Computed values

Q: What does DFT-r2SCAN give for a (11-20)-oriented surface of Zn2InSb2 (P-3m1) (film thickness 8.6 Å)?
A: The computed band gap is 0.00 eV.

Q: What does DFT-r2SCAN give for MnFe3Zn2Al2 (Fmmm)?
A: The average DOS within approximately ±0.4 eV of the Fermi level is 0.463 states/eV per atom, the spin polarization near the Fermi level is -32.84 %, the shear modulus (VRH average) is 61.63 GPa, the modulus of elasticity (Hill average) is 159.1 GPa, the maximum local spin moment is 3.328 Bohr magnetons and the enthalpy of mixing ΔH_mix from the P4/mmm end members Fe2ZnAl and Mn2ZnAl is -9.568 meV/atom.

Task: estimate the DFT-PBEsol result for neutral Al_Sb in ordered AlP0.25As0.25Sb0.5 (Amm2) (48-atom cell, chemical potentials of the pure elements).
Answer: energy of formation 2.44 eV

Task: estimate the LDA+U result for RbMnCl2Br (I4/mcm).
Answer: maximum local spin moment 4.512 Bohr magnetons

Q: What does r2SCAN+SOC give for Ta substituting for Zr in MgZrPtAg (F-43m) (1 in 8) (remark: doubtful: it includes the strain energy of another functional's geometry)?
A: The substitution energy E_sub is 1.37 eV.

Task: estimate the r2SCAN+D4 result for neutral F_i in ordered Ga0.75Al0.25Sb (P-4m2) (simulation box of 32 atoms).
Answer: computed widest gap in the density of states around EF 0.397 eV and computed ε(lowest unoccupied) − ε(highest occupied) 0.397 eV

Task: estimate the BLYP result for P_Te in ordered HgS0.5Te0.5 (P-4m2) (1 in every 8 substituted) (remark: doubtful: it includes the strain energy of another functional's geometry).
Answer: substitution energy E_sub 0.58 eV

Task: estimate the SCAN0 result for ordered In0.125Ga0.875As0.125P0.875 (Pm) (distant dopant pair) (remark: doubtful: it includes the strain energy of another functional's geometry).
Answer: pairwise interaction energy ΔE_int (positive = repulsive) 0.105 eV